Simulation summary

- rhombohedral ordered In0.5Ga0.5Sb0.75P0.25 (R3m), uniaxial [11-20] strain of +3%: r²SCAN+D4 (remark: doubtful) energy difference ΔE with respect to the unstrained lattice 5.487 meV per atom
- alpha-Ti (P63/mmc): LDA lowest zone-center optical phonon frequency (negative if imaginary) 113.8 cm⁻¹
- hcp Au (P63/mmc): TPSS density of states N(E) averaged over approximately EF ± 0.2 eV 0.304 states/eV per atom, mean magnitude of the group velocity on the Fermi surface 12.96 10⁵ m/s
- orthorhombic NiPdCoFe (Pmmm), uniaxial [100] strain of -1%: EAM (force field) energy difference ΔE with respect to the unstrained lattice 0.273 meV per atom, uniaxial stress (tension positive) -0.695 GPa